Computed values

formula & space group & case & method & remark & axial ¹⁸³W hyperfine coupling b (A∥ = a + 2b) [MHz] \\
\hline
C & Fd-3m & W on C's site, charge 0, spin 1, about Td symmetry, nucleus: W with 12 C at 1.86 to 2.59 Å, part of the defect and with the most spin & PBEsol on HSE06 geometries & transition-metal guests' couplings missed their lab check; the orbital term is left out, and may be large; the isotropic part lacks core polarization & 0.00 \\